With r²SCAN+U, we obtain for hollandite TiO₂ a theoretical least direct gap of 3.20 eV. Experiment gives TiO2 (anatase, I41/amd) a smallest direct gap of 3.5 eV.